The neutral point defect C_i in Ti2ZnAl (No. 123) (32-atom simulation cell, with respect to the elemental phases) was studied in SevenNet-l3i5 (machine-learned potential), where its formation energy equals -0.51 eV. The neutral point defect Si_Ge (site 1 of 8) in ordered Sn0.4375Si0.0625Ge0.5 (No. 1) (32-atom simulation cell, with respect to the elemental phases) was studied in SG4 (remark: doubtful: it includes the strain energy of another functional's geometry), where its formation energy equals 0.23 eV. Within PBEsol, a (0 0 1)-oriented surface of Au2Al (No. 141) (11.4 Å thick film) (remark: doubtful) is found to have a specific surface energy of 0.67 J/m^2. Mg3Zn2SSe4 (C2) was studied in PBEsol, where its conduction-band effective mass equals 0.16 m0. Pb2Ge5Se5Te2 (No. 44) was studied in SCAN+rVV10 (remark: doubtful: it includes the strain energy of another functional's geometry), where its formation energy from the elements equals -0.20 eV/atom. The point defect Lu_Sc in Sc2MoSi2 (No. 127) (1 of 12 replaced) was studied in r²SCAN, where its D(E) averaged from about 0.4 eV below to about 0.4 eV above E_F equals 0.571 states/eV per atom. VCrRh10 (No. 8) was studied in r²SCAN, where its theoretical density equals 11.66 g/cm3, its average nearest-neighbor distance ⟨d_NN⟩ equals 2.634 Å, its average distance from Cr to its 12 nearest neighbors equals 2.661 Å and its average distance from V to its 12 nearest neighbors equals 2.669 Å. Within PBEsol, the (10-10) surface of Y4AuCu2Zn (R-3m) (5.7 Å film) is found to have a D(E) averaged from about 0.2 eV below to about 0.2 eV above E_F of 0.832 states/eV per atom. Ti8Al (No. 139) was studied in PBEsol, where its calculated band gap equals 0.00 eV. A (11-20)-oriented surface of MnRh3Ga2 (No. 164) (6.3 Å thick film) was studied in HSEsol, where its D(E) averaged from about 0.2 eV below to about 0.2 eV above E_F equals 0.203 states/eV per atom, its DOS spin polarization near E_F equals 6.25 % and its largest atomic spin magnetic moment equals 4.387 μ_B. Within HSE06, the point defect N_O (site 2 of 4) in CaTiGe2O7 (No. 5) (1 of 21 replaced) (remark: doubtful: it includes the strain energy of another functional's geometry) is found to have a substitution energy E_sub of 4.76 eV. Within PET-OMat-S (machine-learned potential), CdSnBeSe3 (No. 11) is found to have a Debye temperature from elastic constants of 178.5 K. Within HSE06, a (0 1 0)-oriented surface of Sc3Rh (No. 62) (8.4 Å thick film) is found to have a workfunction of 2.97 eV. The point defect Al_Si (site 12 of 14) in ordered Ge0.125Si0.875 (No. 160) (1 of 42 replaced) was studied in r²SCAN, where its a-axis length equals 3.876 Å, its c-axis lattice parameter equals 75.82 Å, its average nearest-neighbor distance at the 4-coordinate dopant site equals 2.438 Å and its atomic volume change ΔΩ/Ω_0 equals 0.528 %. W substituting for Zr (8-fold site) in Zr5MnSb3 (P63/mcm) (1 in 20) was studied in MACE-MPA-0 (machine-learned potential), where its substitution energy E_sub equals 2.23 eV. Within PET-OMat-S (machine-learned potential), CdSn5Se6 (No. 12) is found to have a formation energy from the elements of -0.44 eV/atom.